Simulation summary

Calculations on rhombohedral Y<sub>3</sub>Pd<sub>2</sub> (R-3, rhombohedral) with r²SCAN+rVV10 yield an incompressibility of 73 GPa. With r2SCAN meta-GGA, we obtain for orthorhombic Ti<sub>2</sub>Mo<sub>4</sub>Si<sub>5</sub> (Ibam, orthorhombic) an incompressibility of 212 GPa. With r2SCAN meta-GGA, we obtain for cubic CuCo<sub>4</sub>Se<sub>8</sub> (F-43m, cubic) an incompressibility of 72 GPa. Calculations on tetragonal FeSn<sub>4</sub> (P4/mmm, tetragonal) with r2SCAN meta-GGA yield an incompressibility of 60 GPa. Calculations on La3Bi2Se (Immm) with r2SCAN meta-GGA yield an incompressibility of 56 GPa. Calculations on orthorhombic Ag<sub>2</sub>O<sub>3</sub> (Fdd2, orthorhombic) with r2SCAN meta-GGA yield an incompressibility of 95 GPa. Calculations on MgCuAs (P4/nmm) with r2SCAN meta-GGA yield an incompressibility of 87 GPa. Calculations on LuTa7O19 (P-6c2) with r²SCAN+rVV10 yield an incompressibility of 204 GPa. With r²SCAN+rVV10, we obtain for K2SnAs2S6 (P-3) an incompressibility of 35 GPa. With r2SCAN meta-GGA, we obtain for tetragonal Tl<sub>2</sub>MgF<sub>4</sub> (I4/mmm, tetragonal) an incompressibility of 44 GPa. Calculations on monoclinic LiLa<sub>2</sub>MoO<sub>6</sub> (P2<sub>1</sub>/c, monoclinic) with r²SCAN+U yield an incompressibility of 102 GPa. Calculations on hexagonal Ba<sub>3</sub>As<sub>2</sub>P (P-62m, hexagonal) with r²SCAN+rVV10 yield an incompressibility of 39 GPa. Calculations on CdI2-type SiS2 (P-3m1) with r²SCAN+rVV10 yield an incompressibility of 46 GPa. With r²SCAN+U, we obtain for spinel ZnCo<sub>2</sub>O<sub>4</sub> an incompressibility of 229 GPa. With r²SCAN+rVV10, we obtain for orthorhombic Ti<sub>5</sub>Mo<sub>3</sub> (Pmm2, orthorhombic) an incompressibility of 153 GPa. Calculations on cubic In<sub>3</sub>Si<sub>23</sub> (Pm-3n, cubic) with r2SCAN meta-GGA yield an incompressibility of 87 GPa. Calculations on W2N (P63/mmc) with r2SCAN meta-GGA yield an incompressibility of 375 GPa. With r2SCAN meta-GGA, we obtain for orthorhombic BaZrTe<sub>3</sub> (Pnma, orthorhombic) an incompressibility of 35 GPa. Experimentally, GaP (F-43m) has a bulk modulus of 91.43 GPa. With r2SCAN meta-GGA, we obtain for wurtzite GaP (P63mc) an incompressibility of 87 GPa. With r2SCAN meta-GGA, we obtain for Ge2SeS (P21/m) an incompressibility of 21 GPa. With r2SCAN meta-GGA, we obtain for tetragonal MnCo<sub>5</sub>Ga<sub>2</sub> (P4/mmm, tetragonal) an incompressibility of 188 GPa. With r²SCAN+rVV10, we obtain for orthorhombic SO<sub>2</sub> (Aea2, orthorhombic) an incompressibility of 12 GPa. With r2SCAN meta-GGA, we obtain for cubic Mo<sub>3</sub>Fe<sub>3</sub>C (Fd-3m, cubic) an incompressibility of 229 GPa. Calculations on ZnGa5O8 (F-43m) with r2SCAN meta-GGA yield an incompressibility of 189 GPa. Calculations on trigonal LiMgAlH<sub>6</sub> (P321, trigonal) with r²SCAN+rVV10 yield an incompressibility of 48 GPa. Calculations on rhombohedral Na<sub>2</sub>La<sub>2</sub>TiW<sub>2</sub>O<sub>12</sub> (R-3, rhombohedral) (NSP calculation) with r2SCAN meta-GGA yield an incompressibility of 101 GPa. Calculations on tetragonal Ba<sub>3</sub>CoO<sub>5</sub> (I4/mcm, tetragonal) with r2SCAN meta-GGA yield an incompressibility of 78 GPa. With r2SCAN meta-GGA, we obtain for monoclinic MnRuSn (C2/m, monoclinic) an incompressibility of 147 GPa. Calculations on orthorhombic CdAlBiTe (Pca2<sub>1</sub>, orthorhombic) with r²SCAN+rVV10 yield an incompressibility of 43 GPa. Calculations on monoclinic Nd<sub>3</sub>SbO<sub>3</sub> (C2/m, monoclinic) with r²SCAN+rVV10 yield an incompressibility of 97 GPa. As measured, HfW2O8 (α, P213) has a bulk modulus of 69 GPa (298 K). With r²SCAN+rVV10, we obtain for monoclinic HfW<sub>2</sub>O<sub>8</sub> (C2/c, monoclinic) an incompressibility of 121 GPa. With r²SCAN+U, we obtain for triclinic Fe<sub>4</sub>Ti<sub>2</sub>O<sub>9</sub> (P1, triclinic) an incompressibility of 192 GPa.